Calculated properties

At the r2SCAN level, Ba3SrF8 [I4/mmm] shows an isochoric specific heat at 298 K of 0.425 J/(g K).
According to r2SCAN+rVV10, BK3P2 [No. 15] has an isochoric specific heat at 298 K of 0.695 J/(g K).
At the r2SCAN+rVV10 level, AgBaSTe2Y [No. 63] shows an isochoric specific heat at 298 K of 0.233 J/(g K).
According to r2SCAN, scheelite-type ErO4V has an isochoric specific heat at 298 K of 0.390 J/(g K).
According to r2SCAN, GaGd3O6 [No. 36] has an isochoric specific heat at 298 K of 0.315 J/(g K).
According to r2SCAN, La3MnFeS7 [P63] has an isochoric specific heat at 298 K of 0.369 J/(g K).
According to r2SCAN+U, AgCrCuF6 [No. 15] has an isochoric specific heat at 298 K of 0.563 J/(g K).
According to r2SCAN+U, Fe2O5P [No. 15] has an isochoric specific heat at 298 K of 0.627 J/(g K).
At the r2SCAN level, BeCd3S4 [No. 215] shows an isochoric specific heat at 298 K of 0.374 J/(g K).
According to r2SCAN+U, Tutton salt Cs2Mn(SO4)2·6H2O has an isochoric specific heat at 298 K of 0.675 J/(g K).
According to r2SCAN+rVV10, BiGaIn2S6 [No. 11] has an isochoric specific heat at 298 K of 0.326 J/(g K).
According to r2SCAN, antiperovskite Mg3NSb has an isochoric specific heat at 298 K of 0.516 J/(g K).